## orthorhombic Rh2ZnAl (space group Pmma)
r²SCAN results
remark: metallic, and in good metals electrons carry most of the heat
bulk modulus divided by modulus of rigidity: 1.99
longitudinal speed of sound: 6.04 km s⁻¹
shear sound velocity: 3.31 km s⁻¹
mean sound speed: 3.70 km s⁻¹
θD: 465 K
lower limit of lattice thermal conductivity: 1.3 W/(m·K)

## YAu2Al3 (space group P6/mmm)
r²SCAN results
formation energy from the elements: -0.65 eV/atom

## tetragonal CaNi2Zn4 (space group I4/mmm)
r²SCAN results
dip position in the reflection spectrum: 530 nm
dip reflectivity R_dip: 43 %

## La5Pt2In (space group I4/mcm)
r²SCAN results
volume per atom: 30.1 Å³ per atom

## tetragonal BaCa4Mg (space group P4/mmm)
r²SCAN results
nearest-neighbour Ca–Mg distance: 3.44 Å
smallest calcium–calcium separation d_min: 3.88 Å
smallest barium–barium separation d_min: 4.02 Å

## monoclinic CsRbTl2F4 (space group P2/m)
HSE results
calculated minimum direct band gap: 4.50 eV
bandgap calculated with spin–orbit coupling (SOC): 4.29 eV
calculated Eg^dir (with SOC): 4.29 eV

## monoclinic MgCoBr4 (space group C2/m)
r2SCAN+U+rVV10 results
E_hull: 4 meV atom⁻¹
density: 4.35 g/cm³

## Sr3Ru4Ge4 (space group I-43m)
r²SCAN results
formation energy from the elements: -0.51 eV/atom